derived from HSE06, and from the study of self-trapping (r2SCAN+rVV10, with the carrier's self-interaction removed) predicts that orthorhombic potassium trichlorocuprate(I) (K2CuCl3) in Pnma, #62 has a calculated band gap less the depth of the self-trapped hole's level of 3.07 eV.